Computed values

| Compound | Space group | Method | Remark | Heat of formation [eV/atom] |
|---|---|---|---|---|
| CuInSSe | I2<sub>1</sub>2<sub>1</sub>2<sub>1</sub> | r2SCAN+D4 | - | -0.62 |
| NaLiZnSnSe<sub>4</sub> | Pc | HSE06 | - | -0.89 |
| Sc4P3Se | Pm-3m | optB88-vdW | - | -1.71 |
| SnGe<sub>2</sub>Pb<sub>2</sub> | Cm | LDA | - | 0.16 |
| Cu<sub>2</sub>CdGeSe<sub>3</sub>S | P1 | PET-OMat-S (machine-learned potential) | - | -0.34 |
| GdSbO<sub>4</sub> | P2/c | HSE06 | - | -2.38 |
| Rb<sub>2</sub>HgGeSe<sub>4</sub> | I-42m | HSE06 | - | -0.79 |
| ordered Ba<sub>0.5</sub>Sr<sub>0.5</sub>Ru<sub>2</sub>P<sub>2</sub> | Cmmm | PBEsol | - | -0.97 |
| LiAgIn2Se3S | P1 | HSE06 | - | -0.79 |
| Nb<sub>4</sub>Co<sub>3</sub>Ir<sub>5</sub> | P2/m | LDA | doubtful: it includes the strain energy of another functional's geometry | -0.29 |
| half-Heusler MgNiSb | F-43m | HSE06 | doubtful: it includes the strain energy of another functional's geometry | -0.49 |
| Ge<sub>3</sub>S<sub>2</sub>Se<sub>4</sub> | P-3m1 | LDA | doubtful: it includes the strain energy of another functional's geometry | -0.19 |
| BaLaAu<sub>2</sub>Sn<sub>2</sub> | P-3m1 | SevenNet-0 (machine-learned potential) | - | -0.84 |
| BaZn2Ge2 | I4/mmm | r²SCAN | - | -0.44 |
| Rb<sub>2</sub>CaF<sub>4</sub> | I4/mmm | LDA | doubtful: it includes the strain energy of another functional's geometry | -3.45 |
| Ta<sub>2</sub>Co<sub>2</sub>Ir<sub>3</sub>Rh | Fmmm | HSE06 | - | -0.49 |
| V3AuCu | I4mm | PBEsol | - | -0.06 |
| Mn<sub>2</sub>PtSn | F-43m | PET-OMat-S (machine-learned potential) | not the ground state | -0.09 |
| Li2SiN2 | I4/mmm | r²SCAN | - | -0.42 |
| ScCuSe2 | R-3m | r²SCAN | - | -1.18 |
| CsLi<sub>2</sub>Sb | Fm-3m | r²SCAN | - | -0.45 |
| Y<sub>3</sub>Ir<sub>2</sub>Cu | P4/mmm | HSE06 | - | -0.73 |
| InGa<sub>4</sub>AlNP<sub>5</sub> | Cm | PBEsol | - | -0.35 |
| Hf3TiIr4 | Imm2 | PET-OMat-S (machine-learned potential) | - | -0.89 |